First-principles data

At the r2SCAN molecular dynamics level, one impact of a neutral 25 eV He atom on bare W(100) (incident along the normal, on a line that passes 1.87 Å from W at the top and 0.60 Å from W 1.5 Å below the top, slab at 0 K) (remark: not checked against measurements; one trajectory, not a mean) shows a kinetic energy of the reflected He of 23.05 eV, a share of its energy that the reflected He keeps of 92.2 %, an exit angle of the reflected He (from the normal) of 14 degrees and a scattering angle of the reflected He (from its incident direction) of 166 degrees. At the r2SCAN molecular dynamics level, one impact of a neutral 25 eV He atom on monolayer of MoS2 (incident along the normal, aimed at a point 0.1 Å from the highest Mo atom, on a line that passes 1.77 Å from S at the top and 1.80 Å from S at the top, slab at 0 K) (remark: not checked against measurements; one trajectory, not a mean) shows a kinetic energy of the reflected He of 21.33 eV, a share of its energy that the reflected He keeps of 85.3 %, an exit angle of the reflected He (from the normal) of 2 degrees and a scattering angle of the reflected He (from its incident direction) of 178 degrees.